Computed values

Task: estimate the PBEsol result for MgOSr₃ (Pm3̄m, cubic) (remark: without LO-TO splitting).
Answer: highest Γ-point phonon frequency 196 cm-1

Task: estimate the PET-OMAD-S (machine-learned potential) result for AlNbPt₂ (Fm3̄m, cubic) (remark: without LO-TO splitting).
Answer: highest Γ-point phonon frequency 240 cm-1

Q: What does HSE06 give for Al₃Hf₃PdPt₂ (P6̄2m, hexagonal) (remark: without LO-TO splitting)?
A: The highest Γ-point phonon frequency is 322 cm-1.

Q: What does HSE06 give for GeRu₃ (P6₃/mmc, hexagonal) (remark: without LO-TO splitting)?
A: The highest Γ-point phonon frequency is 268 cm-1.